Sodium substituting for strontium neighboring scandium substituting for titanium in tetragonal SrTiO$_{3}$ [I4/mcm] (charge -1, spin 1/2, about C1 symmetry, nucleus: O with 2 Ti at 1.90 to 2.08 Å and 2 Sr at 2.64 to 2.67 Å, 2.6 Å from the atom with the most spin) was studied in DD-PBE0 on HSE06 geometries (remark: this charge is never the stable one; some of the distortion may be the host's own), where its isotropic ¹⁷O hyperfine coupling a equals -14.3 MHz, its axial ¹⁷O hyperfine coupling b (A∥ = a + 2b) equals -20.2 MHz, its quadrupole coupling eQVzz/h of ¹⁷O equals -2.31 MHz and its net spin on the atom (in its Voronoi cell) equals 0.123 electrons.
Barium substituting for hafnium neighboring sulfur substituting for oxygen in baddeleyite-type HfO$_{2}$ (charge -1, spin 1/2, on the O site with 3 Hf at a mean 2.08 Å, about C1 symmetry, nucleus: Hf with 7 O at 2.05 to 2.24 Å and 1 S at 2.71 Å, 2.71 Å from the atom with the most spin) was studied in r2SCAN on HSE06 geometries (remark: this charge is never the stable one; the isotropic part lacks core polarization), where its isotropic ¹⁷⁷Hf hyperfine coupling a equals -11.3 MHz and its axial ¹⁷⁷Hf hyperfine coupling b (A∥ = a + 2b) equals 0.31 MHz.
Within r2SCAN on HSE06 geometries, chlorine substituting for oxygen neighboring a hydrogen interstitial in monoclinic ZrO$_{2}$ (charge -1, spin 1/2, on the O site with 3 Zr at a mean 2.09 Å, about C1 symmetry, nucleus: O with 4 Zr at 2.12 to 2.27 Å, 2.12 Å from the atom with the most spin) is found to have a quadrupole coupling eQVzz/h of ¹⁷O of -0.42 MHz and a net spin on the atom (in its Voronoi cell) of 0.058 electrons.
Within r2SCAN+rVV10//rev-vdW-DF2, CHCHCO* → CHCHC* + O* on Ir(100) (remark: not checked against measurements) is found to have a reaction energy (each species adsorbed separately) of 0.05 eV.
Sb on Si's site in Si2N2O [Cmc21] (net spin 1 μB at charge 0 and 0 μB at charge -1) was studied in HSE06 (remark: such values missed their lab check), where its emission width at 0 K (electron capture at charge 0) equals 0.58 eV and its emission width at 0 K (hole capture at charge -1) equals 0.57 eV.
SiH$_{2}$I$_{2}$ adsorbed on Cl-precovered (9.1 nm⁻²) Si-terminated NbSi$_{2}$(10-12) (slab cell with a surface area of 1.53 nm²) was studied in rev-vdW-DF2 (remark: the surface itself rearranges; the layer rearranges into a lower form than its reference; it may split as it lands; the layer has a lower arrangement that the search missed; the search may have missed a lower arrangement of the layer; may include a further rebuilding of the surface), where its I-Si bond length within the adsorbate equals 2.45 Å and its longest Si-H bond length within the adsorbate equals 1.49 Å.
Within r2SCAN, a Zn atom (bonded to 4 O; 3.35 Å from the defect) at interstitial H (charge -1; as H on metal; nearest metals Ga at 1.6 Å, Ga at 2.7 Å, Ga at 2.9 Å, Zn at 3.2 Å and Zn at 3.4 Å) in non-crystalline In–Ga–Zn oxide with [In]:[Ga]:[Zn] = 1:2:1 (remark: not checked against measurements; a learned potential made the glass; usually not the lowest form at this charge; without the cell's charged background, about 0.2 eV higher per unit of positive charge; with the core hole its sign may differ) is found to have an initial-state Zn 1s binding-energy shift (relative to its element's mean in the defect-free film) of -0.12 eV and an initial-state Zn 1s binding-energy shift (relative to the same atom without the defect) of -0.12 eV.
Within RPBE, cubic Fe [Im-3m] (under uniaxial tension along [110], all other stress components relaxed) (remark: the same calculation in PBEsol missed its lab check; functionals differ widely for this metal; in PBEsol an instability sets in before the peak) is found to have an ideal tensile strength (first peak of the true stress) of 30.4 GPa.